According to r²SCAN+rVV10, an isolated slab with 6 metal-atom layers built from bulk P21/c ZrO$_2$ in the ($\bar{1}$11) orientation (adsorbate-free) (remark: not checked against measurements) has a longitudinal surface stress along the 6.76 Å edge of the surface cell (negative if compressive) of 3.65 N/m, a transverse surface stress (90° to the 6.76 Å cell axis, tensile > 0) of 2.15 N/m and a magnitude of the shear component of the surface stress along the 6.76 Å axis of 0.17 N/m.

At the PBEsol + harmonic transition-state theory on rescaled r²SCAN geometries and vibrations level, C migration by the interstitial mechanism in Ru (P63/mmc) (in the fastest direction, along [001], under 1 bar each of CH4 and H2, as if the solution stayed dilute and no compound formed) (remark: the same calculation in r2SCAN missed its lab check on diffusivities) shows a base-10 logarithm of the permeability in atoms per meter per second at 100 °C of -27.6, a base-10 logarithm of the permeability in atoms per meter per second at 400 °C of -2.9 and a base-10 logarithm of the permeability in atoms per meter per second at 800 °C of 8.8.

At the a collision-limit estimate on CCSD(T)//PBE0-D3(BJ) level, the gas-phase reaction PH2(vinyl) → PH2 + vinyl (remark: not checked against measurements) shows a log10 of an upper bound on the high-pressure rate constant in s⁻¹ at 200 °C of -18.2, a log10 of an upper bound on the high-pressure rate constant in s⁻¹ at 300 °C of -11.8 and a log10 of an upper bound on the high-pressure rate constant in s⁻¹ at 400 °C of -7.3.

According to PBEsol ΔSCF on r²SCAN geometries, the C-Mg pair (C$_\text{Si}$–Mg$_\text{Si}$) in β-Si$_3$N$_4$ (charge -2, atom: Mg with 4 N at 1.94 to 2.02 Å, part of the defect) (remark: such values missed their lab check, which had only other elements; the frozen core may make Mg's shifts 10 to 20% too large) has a Mg 2p BE shift referenced to the magnesium-on-silicon defect with charge -2 of 0.55 eV.

According to HSE06 on r²SCAN geometries, a hydroxyl's H at interstitial H (charge -1; with two electrons trapped on metals) in a-InGaZnO (In:Ga:Zn = 3:2:1) (remark: such values missed their lab check, which had only other elements; a learned potential made the glass; some sites may ionize in a larger cell; some sites include a lasting rearrangement of the glass; most sites are probably less stable than at charge +1) has a mean abs(C_Q) for ²H over 8 sites of 0.241 MHz, a minimum magnitude of the ²H quadrupolar coupling constant C_Q over 8 sites of 0.138 MHz, a ²H quadrupole coupling e²qQ/h (C_Q), largest magnitude among 8 sites of 0.279 MHz and a 1σ variation over 8 sites in the unsigned ²H NMR quadrupolar coupling C_Q of 0.050 MHz.

At the r²SCAN+rVV10 level, barium-doped tetragonal HfO$_2$ (space group P42/nmc) with Ba on 3.12% of its cation sites and compensating vacancies on 1.56% of its O sites (-1% biaxial strain relative to the polar phase's (111) plane, lowest-energy orientation for this phase, one Hf$_{31}$BaO$_{63}$ SQS cell) (remark: the tetragonal cell is distorted, and is tetragonal only on average) shows an effective coordination of Ba atoms of 8.5, an average bond length of Ba of 2.617 angstrom, an effective coordination of Hf atoms of 6.8, an average bond length of Hf of 2.135 angstrom, an effective coordination of O atoms of 3.4 and an average bond length of O of 2.139 angstrom.

At the PBE0-D3(BJ)//ωB97X-D3(BJ) level, the gas-phase dissociation ScEtCl2 → ScCl2 + C2H5 (remark: not checked against measurements) shows a bond cleavage energy at 0 K of 2.89 eV.

At the LAK with a full core hole on r²SCAN geometries level, an O atom (neighbours Ga at 1.84 Å (which has 4 O), Zn at 1.91 Å (4 O), Zn at 2.24 Å (4 O), In at 2.27 Å (5 O)) in amorphous-phase InGaZnO$_4$ (pristine, quenched model 2, 1 eV broadening, energies calibrated against the measured ZnO peak) (remark: not checked against measurements; a learned potential made the glass) shows an O K-edge XANES peak height (absolute cross section, peak 1 of 2) of 1.09 Mb and an oxygen K-edge photoabsorption cross section at peak 2 of 2 of 0.97 Mb.

At the one-shot HSE06 on r²SCAN+rVV10 orbitals and geometries level, an unsupported 6-cation-layer (001) slab cleaved from ferroelectric o-HfO$_2$ (Pca21) (polar axis c, 1×2 cell, with 2 × (OH⁻ added on the positive face and H⁺ added on the negative face), doped with 1 Y for Hf and 1 interstitial H per 52 Å² cell, dopants in the outermost cation layer at the polarization's negative face) (remark: the same calculation in r2SCAN+rVV10 missed its lab check; includes a lasting rearrangement of the host with the dopants in the middle) shows a dopant segregation energy E$_{seg}$ referenced to the film's middle layers (negative when segregation is favoured) of -1.636 eV per Y.

According to B2GP-PLYP-D3(BJ)//ωB97X-D3(BJ), gaseous CoBr(CO)3 (name: bromotricarbonylcobalt) (remark: not checked against measurements; a ground state's spin is unsure; spin-contaminated) has an adiabatic electron affinity (EA_a) of 1.70 eV.

At the rev-vdW-DF2 level, the elementary step SiCl$_2$F* → SiCl$_2$* + F* at the Co/Si-terminated (100) surface of CoSi shows a d(F–Si) at the transition state for the bond being cleaved of 2.45 angstrom, a ν$_{imag}$ of the transition state (magnitude, slab frozen) of 49 cm⁻¹, a net charge on the adsorbate at the saddle point (Bader partitioning) of -0.57 e and a zero-point energy correction to the forward activation energy of -0.02 eV.

At the RPBE//rev-vdW-DF2 level, the reaction Hf(NH2)* → Hf(NH)* + H* on Hf/N-terminated HfN(100) (remark: the program warned about an electronic state; the barrier may be too low, as DFT didn't follow the whole path) shows a forward activation barrier from the adsorbed reactant of 0.82 eV.

According to HSE06 ΔSCF on r²SCAN+rVV10 geometries, a Cl atom (in HCl, which has no bond to the surface; bonded to H) of reacted PCl3 (split into Cl2P (on O) and HCl (with H from the slab, with no bond to the surface)) on amorphous Al$_2$O$_3$ bearing 7.2 OH groups per square nanometer (at a coverage of 0.90/nm²) (remark: its lab check passed, but had no case like this; one small patch, and a learned potential made the glass; the surface is metastable, as it has a lower form; other products may be lower) has a Cl 2p3/2 BE (vs. E$_{vac}$ of the adsorbate-free surface, one-point calibration to experiment) of 206.07 eV.

At the HSE level, the Mg-vacancy pair (Mg$_\text{Si}$–Vac$_\text{C}$) in 4H-SiC (4H host, Si-sublattice h site and C-sublattice k site, +1 charge state, spin-1/2, near-C1 symmetry) shows a net unpaired spin on all carbon atoms combined of 0.90 electrons, a net unpaired spin on all magnesium atoms combined of 0.06 electrons and a net unpaired spin on all silicon atoms combined of 0.04 electrons.

At the r²SCAN-D4//ωB97X-D3(BJ) level, the gas-phase ion-pair formation e⁻ + Ga(allyl)2 → Ga(allyl)⁺ + allyl⁻ + e⁻ (remark: not checked against measurements) shows a thermodynamic energy threshold E$_{thr}$ at 0 K of 7.47 eV.

At the LAK on r²SCAN geometries level, an In atom (bonded to 4 O; 3.83 Å from the defect) at interstitial H (charge +1; as a hydroxyl; nearest metals Zn at 2.2 Å, In at 2.6 Å, In at 2.7 Å, In at 2.8 Å and In at 2.9 Å) in a-InGaZnO (In:Ga:Zn = 10:1:1) (remark: such values missed their lab check, which had only other elements; a learned potential made the glass) shows a QCC C_Q for In-115 of -141 MHz.